Formula; Space group; Functional; Result; observed
tin disulfide; R-3m; r2SCAN+D3(BJ); "length of lattice vector a 3.659 angstrom; c-axis lattice parameter 53.52 angstrom; volumetric mass density 4.404 g/cc; avg. NN distance r_NN 2.569 angstrom; shortest S nearest-neighbour distance 2.569 angstrom; maximum first-shell S–neighbour separation r_max 2.569 angstrom"; "a = 3.647, c = 53.118 Å (18R); SnS2 (hexagonal, P-3m1): density = 4.5 g/cm³"
NpIn3; Pm-3m; SevenNet-l3i5 (machine-learned potential); "isotropic shear modulus μ (Hill approximation) 16.80 GPa; VRH-averaged elastic modulus E 45.54 GPa; Poisson's ratio ν_H in the Hill approximation 0.355; speed of sound (longitudinal, polycrystalline) 2.788 km s⁻¹; transverse elastic wave velocity in the polycrystal 1.320 km s⁻¹; Debye temperature from elastic constants 151.1 K"; -